Calculations on orthorhombic SrPbZrTiO6 (space group #25) with PBE0 (remark: doubtful: it includes the strain energy of another functional's geometry) yield a ΔE_mix vs. P4mm Pb2ZrTiO6 and P4mm Sr2ZrTiO6 of 2.969 meV per atom.